Simulation summary

- V7W6 in R-3m, (10-11) surface, 12.6 Å film: PET-OMat-S (machine-learned potential) surface energy 2.81 J/m2
- (11-20) CoPt2Ni2Si4 surface in P3m1, 7.8 Å slab: PBEsol surface energy 1.74 J/m2
- (1 0 1) MgHf2Ir3 surface in P4/mmm, 15.0 Å slab: HSE06 (remark: doubtful: it includes the strain energy of another functional's geometry) surface energy 2.35 J/m2
- (1 1 0) Y2V2O7 surface in C2/m, 5.3 Å slab: MACE-MPA-0+D3(BJ) (machine-learned potential) surface energy 1.07 J/m2
- (1 1 0) Al2CS surface in I-42d, 10.6 Å slab: HSE06 surface energy 1.59 J/m2
- Tm2Si2O7 in C2/m, (110) surface, 5.3 Å film: SevenNet-l3i5 (machine-learned potential) (remark: not the ground state) surface energy 1.08 J/m2
- (1 1 0) Sc3CoCu2 surface in P4/mmm, 8.9 Å slab: PET-OMat-S (machine-learned potential) surface energy 1.19 J/m2
- (1 1 0) CsCl-type ScZn surface, 11.7 Å slab: PBEsol surface energy 1.46 J/m2
- MgHfNiZn in F-43m, (110) surface, 11.1 Å film: PET-OMat-S (machine-learned potential) surface energy 1.37 J/m2
- (1 0 0) SrLa7 surface in Immm, 9.2 Å slab: SevenNet-0 (machine-learned potential) surface energy 0.35 J/m2
- (1 1 0) Cs2KIrF6 surface in Fm-3m, 9.6 Å slab: r2SCAN surface energy 0.41 J/m2
- Fe3Co2 in I4/mmm, (001) surface, 7.0 Å film: EAM (force field) surface energy 1.81 J/m2
- (1 0 0) CaAu2GaAl surface in I-4m2, 4.1 Å slab: AM05 (remark: doubtful: it includes the strain energy of another functional's geometry) surface energy 1.19 J/m2
- (1 1 0) TiIrZnGa surface in F-43m, 8.6 Å slab: r2SCAN surface energy 1.63 J/m2
- KZnSb in P63/mmc, (11-20) surface, 6.7 Å film: GAM (remark: doubtful: it includes the strain energy of another functional's geometry) surface energy 0.31 J/m2
- (10-10) BaNi2Si surface in R-3m, 11.6 Å slab: r2SCAN surface energy 1.28 J/m2
- ZrNiSi in I4/mmm, (001) surface, 19.4 Å film: optB86b-vdW (remark: doubtful: it includes the strain energy of another functional's geometry) surface energy 2.06 J/m2
- Tl2GeF6 in Fm-3m, (110) surface, 6.0 Å film: r2SCAN surface energy 0.14 J/m2
- Ta5Mo4Pt in P4/mmm, (110) surface, 4.6 Å film: PET-OMAD-S (machine-learned potential) surface energy 2.64 J/m2
- (0 0 1) CuZn2P2O8 surface in P-1, 18.4 Å slab: r2SCAN+D3(BJ) surface energy 0.56 J/m2
- (1 0 1) Ir3Co4 surface in I4/mmm, 7.9 Å slab: r2SCAN surface energy 2.57 J/m2
- (1 0 0) Na4InBr5 surface in I4/m, 9.6 Å slab: r2SCAN+D4 surface energy 0.19 J/m2
- (1 0 0) ZrNiCuSi2 surface in I-4m2, 3.7 Å slab: r2SCAN+rVV10 surface energy 2.36 J/m2
- (1 0 1) La2PdGa10 surface in I4/mmm, 4.3 Å slab: HSE06 (remark: doubtful: it includes the strain energy of another functional's geometry) surface energy 0.96 J/m2
- AlB2As3 in I-4m2, (100) surface, 3.5 Å film: rSCAN (remark: doubtful: it includes the strain energy of another functional's geometry) surface energy 0.67 J/m2
- (1 1 0) Ca2Ti2SnO8 surface in C2/m, 10.5 Å slab: vdW-DF2 (remark: doubtful: it includes the strain energy of another functional's geometry) surface energy 0.88 J/m2
- (1 0 0) TaRh2 surface in Cmmm, 3.9 Å slab: r2SCAN surface energy 2.67 J/m2
- (10-10) MgHf2Ni4Al surface in P-3m1, 10.7 Å slab: HSE06 (remark: doubtful: it includes the strain energy of another functional's geometry) surface energy 2.33 J/m2
- (0 1 0) Cu2SiS2Se surface in Imm2, 16.5 Å slab: PET-MAD-S 1.6 (machine-learned potential) surface energy 0.34 J/m2
- (1 0 0) orthorhombic chromium monoboride surface, 4.3 Å slab: HISS (remark: doubtful: it includes the strain energy of another functional's geometry) surface energy 4.73 J/m2
- (1 0 1) γ-zirconium monohydride surface, 5.4 Å slab: PBEsol surface energy 1.69 J/m2
- Zr4FeCu3 in P4/mmm, (110) surface, 11.3 Å film: HSE06 (remark: doubtful: it includes the strain energy of another functional's geometry) surface energy 1.72 J/m2